First-principles data

Ti₄SnSiN₂ (P6̄m2) | PET-OMat-S (machine-learned potential) (remark: without LO-TO splitting) | highest zone-center phonon: 558 cm-1
CV₂ (P3̄m1) | GGA-PBEsol | elastic Debye temperature: 613.7 K [experiment: VC0.5 (alloy, orthorhombic, Pbcn): Debye temperature = 490 K (calorimetric)]
Cs6OSe2 (P-3m1), at 1.5 GPa | HSE | calculated smallest direct gap: 3.167 eV | hole mass (harmonic mean over directions): 1.105 m_e
C₁₀H₁₄O₄Pt (P1̄) | rVV10 (remark: without LO-TO splitting) | highest zone-center phonon: 3113 cm-1
MgCuCl3 (R-3) | r²SCAN (remark: doubtful: it relaxed to a cell whose proportions differ from the given one's by over 8%) | calculated band gap: 3.2 eV
Ca₄Cu₂S₅O (C2/m) | r²SCAN (remark: doubtful: it includes the strain energy of another functional's geometry) | formation energy: -1.7 eV/atom
TaFe₄Au (F4̄3m) | GGA-PBEsol | elastic constant C44: 127.3 GPa | largest spin moment on one atom: 1.710 μB | Poisson's ratio (Hill average): 0.288 | longitudinal speed of sound in a polycrystal: 5.497 km/s | transverse speed of sound in a polycrystal: 2.997 km/s | elastic Debye temperature: 428.7 K
CuMnS2 (P63/mmc), on the lattice of CuCoS2 | HSE | magnetic moment: 0.5 μB/atom
Ba₂Au₃Sn₄As (P4̄m2) | PET-MAD-S 1.6 (machine-learned potential) | formation energy: -0.6 eV/atom
TiSnPtS₆ (R3), +2% equibiaxial strain in (0001) | HSE06+D3 | lattice constant a: 6.216 Å | lattice constant c: 17.32 Å | density: 4.761 g/cm³ | mean distance to the nearest neighbour: 2.413 Å | shortest distance from Sn to its first shell of neighbours: 2.555 Å | longest distance from Sn to its first shell of neighbours: 2.564 Å
MnPb₄ (Fmmm) | GGA-PBEsol (remark: not the ground state) | volume: 28 Å³/atom
ZrHfSnTe₆ (P3m1) | rev-vdW-DF2 (remark: without LO-TO splitting) | highest zone-center phonon: 209 cm-1